First-principles data

Crystal & Space group & Method & Remark & Formation energy [eV/atom] \\
\hline
ordered MgS0.2Se0.6Te0.2 & Imm2 & r²SCAN+rVV10 & - & -1.40 \\
BiAlPAs & R3m & DFT-PBEsol & doubtful: it includes the strain energy of another functional's geometry & -0.04 \\
ordered Ga0.5Al0.5P0.5Sb0.5 & Pmm2 & TPSS & doubtful: it includes the strain energy of another functional's geometry & -0.25 \\
ordered Mg0.5Zn0.5O & P3m1 & DFT-PBEsol & - & -2.10 \\
CrNbCN & R3m & DFT (LDA) & doubtful: it includes the strain energy of another functional's geometry & -0.65 \\
Mg5S3SeTe & R3m & PET-OMat-S (machine-learned potential) & - & -1.24 \\
Sn3SiO8 & R-3 & vdW-DF2 & doubtful: it includes the strain energy of another functional's geometry & -1.57 \\
ordered Ge1.5Si1.5N4 & Imm2 & DFT-PBE & - & -0.37 \\